{"compound": "Pd₂AgCu₂In", "space_group": "P3m1", "method": "SevenNet-0 (machine-learned potential)", "volume [Å³/atom]": 15.7}